Computed values

Task: estimate the PBEsol result for L10 MnGa (+1.5% equibiaxial strain in (001)).
Answer: cell parameter a 2.727 angstrom, unit-cell parameter c 3.508 angstrom, theoretical density 7.933 g/cm3, average nearest-neighbor distance ⟨dNN⟩ 2.607 angstrom, d_min(Mn–first shell) 2.607 angstrom and longest Mn–neighbour distance in the first coordination sphere 2.727 angstrom